Computed values

PtSi [Pnma], Ni on Si's site
functional: PBEsol
remark: not checked against measurements; the crystal distorts easily, so it may depend on the cell
formation energy relative to the most stable Ni site in the extreme Pt-rich limit, where a native defect has zero formation energy: 0.17 eV
formation energy relative to the most stable Ni site in the extreme Si-rich limit, where a native defect has zero formation energy: 2.10 eV
formation energy relative to the most stable Ni site, at the midpoint of the chemical potential range: 1.13 eV